Simulation summary

crystal & symmetry & case & functional & remark & result \\
\hline
InCuCo & I4mm, No. 107 & at 4 GPa & HISS & - & volume 13.5 Å3/atom \\
C18H12Br4 & P-1, No. 2 & - & PET-MAD-S 1.6+D3(BJ) (machine-learned potential) & without LO-TO splitting & highest Γ-point phonon frequency 3211 cm-1 \\
NiGdGe & P63/mmc, No. 194 & - & PET-OMat-S (machine-learned potential) & doubtful: it relaxed to a cell whose proportions differ from the given one's by over 8% & volume 19.1 Å3/atom \\
InBiCl6 & R-3, No. 148 & - & vdW-DF-cx & - & lowest q = 0 optical phonon frequency ν_opt (minus sign if imaginary) 53.15 cm-1 \\
HgCdBeTe3 & P3m1, No. 156 & - & hybrid DFT (HSE06) & - & E_f -0.36 eV/atom \\
MnCu3Fe6Al6 & C2 & +1% biaxial strain in the (010) plane & DFT (r2SCAN) & doubtful: the cells may be in different spin or electronic states, so their differences needn't come from the stated change & net magnetization 0.91 μB per atom \\
Sn4Se3S & C2, No. 5 & - & DFT-PBEsol & - & volume 25.9 Å3/atom \\
BeMgO2 & I-42d & - & PET-OMat-S (machine-learned potential) & - & C44 121.1 GPa; Poisson's ratio νH in the Hill approximation 0.295; longitudinal sound velocity vl (polycrystalline) 9.197 km s⁻¹; aggregate shear-wave velocity VS 4.963 km s⁻¹; Debye temperature from elastic constants 784.1 K \\
In4NPAs2 & P3m1 & - & DFT-PBEsol & - & unit-cell parameter a 4.065 Å; length of lattice vector c 13.42 Å; volumetric mass density 5.658 g/cm3; mean nearest-neighbor separation 2.428 Å \\
Ga2Sc6N & Fm-3m, No. 225 & - & hybrid DFT (HSE06) & - & calculated band-gap energy 0.00 eV \\
AgH2PO4 & Fdd2, No. 43 & - & DFT-PBEsol & - & CBM effective mass 0.48 m_0 \\
GaInTi6N2 & P4/mmm, No. 123 & - & PET-OMAD-S (machine-learned potential) & - & C44 48.98 GPa; Poisson's ratio νH in the Hill approximation 0.352; longitudinal sound velocity vl (polycrystalline) 6.026 km s⁻¹; aggregate shear-wave velocity VS 2.881 km s⁻¹; Debye temperature from elastic constants 401.8 K \\